Computed values

formula, system, theory, remark, ground-state Bader charge of O [e], "final-state partial charge on O from Bader analysis, including the charge of the core hole [e]", Bader electron gain ΔN of the adsorbate in response to core ionization (overestimates the transferred charge)
"AlN(0001), with NH2 on three in four of the top Al atoms and NH3 on the rest", "O atom (in CO2; bonded to C, and to Al of the surface) of reacted CO2 (turned into CH2NO2 (with NH2 from the slab, on Al)), coverage 1.00 per nm²", r2SCAN on r2SCAN+rVV10 geometries, the slab has an unscreened polarization field; other products may be lower, -1.42, -0.80, 0.35